First-principles data

Q: What does RPBE give for a (10-12) slab of Mn3CoAs4 (P-3m1, No. 164) (slab: large)?
A: The ΔE_H (RPBE) is -0.07 eV, the ΔE_S (RPBE) is -0.80 eV and the RPBE adsorption energy of H relative to that of S is 0.73 eV.

Q: What does RPBE give for a (112) slab of Pt2MnAl (I4/mmm, No. 139)?
A: The ΔE_H (RPBE) is -0.23 eV.

Task: estimate the RPBE result for a (001) slab of Ta4N5 (I4/m, No. 87) (slab: large).
Answer: ΔE_H (RPBE) -0.11 eV

Task: estimate the RPBE result for a (001) slab of Ba7Ta6O21 (C2/m, No. 12) (slab: large).
Answer: ΔE_H (RPBE) -0.27 eV

Q: What does RPBE give for Ta3Ru5 (Pbam) (slab: large)?
A: The ΔE_H (RPBE) is -0.77 eV.

Q: What does RPBE give for a (100) slab of MgCu4In (F-43m, No. 216)?
A: The ΔE_H (RPBE) is -0.18 eV.

Task: estimate the RPBE result for a (201) slab of Pd5Cu2Ge (Pbam, No. 55) (slab: large).
Answer: ΔE_H (RPBE) -0.27 eV, ΔE_S (RPBE) -1.01 eV and RPBE adsorption energy of H relative to that of S 0.74 eV

Q: What does RPBE give for NiIn3 (P4_2/mnm, No. 136) (remark: relaxed again to a volume 8% larger than its try's)?
A: The ΔE_H (RPBE) is -0.02 eV.

Q: What does RPBE give for a (0001) slab of NiPt (R-3m, No. 166)?
A: The ΔE_H (RPBE) is -0.53 eV, the adsorption energy of OH calculated with the RPBE functional is -0.45 eV and the RPBE adsorption energy of H relative to that of OH is -0.08 eV.

Task: estimate the RPBE result for a (001) slab of Cu7Se4 (Cmm2, No. 35) (slab: large).
Answer: ΔE_H (RPBE) 0.02 eV, adsorption energy of CO calculated with the RPBE functional -0.64 eV and RPBE adsorption energy of H relative to that of CO 0.66 eV

Task: estimate the RPBE result for the (111) surface of LaRu2B2 (Fddd) (slab: large).
Answer: ΔE_H (RPBE) -0.73 eV, ΔE_N (RPBE) -0.92 eV and RPBE adsorption energy of H relative to that of N 0.19 eV

Q: What does RPBE give for a (001) slab of CsRhPd3Te2 (Amm2, No. 38)?
A: The ΔE_H (RPBE) is -0.02 eV.

Task: estimate the RPBE result for Mg4Ga2N (I4_1/amd, No. 141) (remark: −0.21 eV on another face).
Answer: ΔE_H (RPBE) -0.42 eV

Q: What does RPBE give for a (112) slab of Cu6InGe (P4/mmm, No. 123) (slab: large)?
A: The ΔE_H (RPBE) is -0.11 eV, the ΔE_S (RPBE) is -0.91 eV and the RPBE adsorption energy of H relative to that of S is 0.80 eV.

Q: What does RPBE give for a (001) slab of Ca4WO7 (P2_1, No. 4)?
A: The ΔE_H (RPBE) is 0.31 eV.

Task: estimate the RPBE result for a (11-21) slab of ScPtP (P-62m, No. 189).
Answer: ΔE_H (RPBE) -0.31 eV